DFT results

compound & symmetry & case & method & remark & result \\
\hline
beta-gallium sesquioxide & - & copper atom occupying a gallium lattice site (Cu_Ga), Ga_oct site, q = 0, total spin moment 2 μB per defect, 1×10²⁰ defects cm⁻³ & PBEsol (partly with r2SCAN force constants) + T-matrix and Boltzmann transport & the same calculation in r2SCAN missed its lab check; leaves out scattering by the defect's spin or reorientation & mean phonon-defect scattering rate (1.5 THz) 0.35 ns⁻¹; mean phonon-defect scattering rate (2 THz) 1.1 ns⁻¹; mean phonon-defect scattering rate (3 THz) 3.9 ns⁻¹; mean phonon-defect scattering rate (4 THz) 20 ns⁻¹; mean phonon-defect scattering rate (6 THz) 28 ns⁻¹ \\
4H-carborundum & - & indium atom occupying a carbon lattice site (In_C), 4H phase, 1×10²⁰ cm⁻³ defects on C h sites, charge state -1, without free-carrier scattering & r2SCAN + T-matrix and Boltzmann transport & this method missed its lab check on dopants that give free carriers; the defect's scattering is probably a little low & mean phonon-defect scattering rate (2 THz) 2.3 ns⁻¹; mean phonon-defect scattering rate (3 THz) 49 ns⁻¹; mean phonon-defect scattering rate (4 THz) 650 ns⁻¹; mean phonon-defect scattering rate (6 THz) 58 ns⁻¹; mean phonon-defect scattering rate (8 THz) 150 ns⁻¹; mean phonon-defect scattering rate (12 THz) 140 ns⁻¹ \\
cubic carbon & Fd-3m & substitutional fluorine dopant (F_C), charge-neutral paramagnetic centers with 1 unpaired electron, N_def = 1×10^20 cm^-3 & r2SCAN + T-matrix and Boltzmann transport & this method missed its lab check; leaves out scattering by the defect's spin or reorientation & mean phonon-defect scattering rate (4 THz) 0.54 ns⁻¹; mean phonon-defect scattering rate (6 THz) 3.7 ns⁻¹; mean phonon-defect scattering rate (8 THz) 34 ns⁻¹; mean phonon-defect scattering rate (12 THz) 160 ns⁻¹; mean phonon-defect scattering rate (16 THz) 130 ns⁻¹; mean phonon-defect scattering rate (24 THz) 120 ns⁻¹ \\
zinc-blende AlP & F-43m & Sb on Al's site, charge +2, no free-carrier scattering, 1e20 defects/cm³ & r2SCAN + T-matrix and Boltzmann transport & this method missed its lab check on dopants that give free carriers; the defect's scattering is probably a little low & mean phonon-defect scattering rate (1 THz) 0.53 ns⁻¹; mean phonon-defect scattering rate (1.5 THz) 4.0 ns⁻¹; mean phonon-defect scattering rate (2 THz) 25 ns⁻¹; mean phonon-defect scattering rate (3 THz) 230 ns⁻¹; mean phonon-defect scattering rate (4 THz) 96 ns⁻¹; mean phonon-defect scattering rate (6 THz) 64 ns⁻¹ \\